r²SCAN+rVV10 run on wurtzite GaN with Lu on 8.33% of the cation sites, (0001) film at +1% biaxial strain, one quasi-random Ga44Lu4N48 cell (remark: this method missed its lab check) finished: ε_∞ perpendicular to c = 5.60, ε∞ (E ∥ c) = 5.70
binary-encounter-Bethe (BEB) theory on Hartree-Fock orbitals with an ωB97M-V threshold run on gaseous SnF4(py), name: tetrafluoro(pyridine)tin (remark: not checked against measurements) finished: maximum total electron-impact ionization cross section = 16.5 Å², peak position of the electron-impact ionization cross section = 97 eV
B2GP-PLYP-D3(BJ)//ωB97X-D3(BJ) run on the gas-phase dissociative ionization e⁻ + ZrCl3(OEt) → ZrCl2(OEt)⁺ + Cl + 2 e⁻ (remark: not checked against measurements) finished: thermodynamic threshold energy at 0 K = 12.06 eV
PBE0-D3(BJ)//ωB97X-D3(BJ) run on gas-phase dissociative ionization e⁻ + EtOH → CH3CHOH + H⁺ + 2 e⁻, parent molecule: ethanol finished: thermodynamic threshold energy at 0 K = 17.45 eV
rev-vdW-DF2 run on CH3C(O)N* → CH2C(O)N* + H* on Cu(111) finished: C-H separation at the saddle point for the dissociating bond = 2.04 Å, abs(ν_imag) at the TS, rigid slab = 231 1/cm, net adsorbate charge at the transition state from Bader analysis = -1.25 e, ZPE difference between transition state and initial state = -0.19 eV
HISS run on O2_i molecule in a-In-Ga-Zn-O at an In:Ga:Zn atomic ratio of 5:1:3, at a site beside a void where it rests at charge 0 as a triplet O2 molecule, with O bonded to Zn at 2.40 Å, In at 2.62 Å, and O bonded to no metal (remark: a learned potential made the glass; not checked against measurements, and a related check on crystals missed; one site in one model) finished: E_CBM - E(2−/0) = 0.99 eV, E_CBM - E(−/0) = 1.03 eV, E_CBM - E(2−/−) = 0.95 eV
r²SCAN on r²SCAN+rVV10 geometries run on isolated slab with 8 metal-atom layers built from bulk P42/nmc HfO2 in the (100) orientation, Miller indices refer to a 3.6 × 3.6 × 5.2 Å cell, 2 O per 37 Å² cell on each surface replaced by 2 F each (remark: not checked against measurements) finished: bulk energy of the parent phase with respect to monoclinic P21/c bulk = 147.5 meV per cation
scalar-relativistic r²SCAN run on isolated neutral Y–La diatomic system, lowest-energy spin-unrestricted solution found finished: difference between the numbers of majority- and minority-spin electrons at 0.35 Å = 0.00, difference between the numbers of majority- and minority-spin electrons at 0.4 Å = 0.00, difference between the numbers of majority- and minority-spin electrons at 0.45 Å = 0.00, difference between the numbers of majority- and minority-spin electrons at 0.5 Å = 4, difference between the numbers of majority- and minority-spin electrons at 0.6 Å = 2, difference between the numbers of majority- and minority-spin electrons at 0.7 Å = 4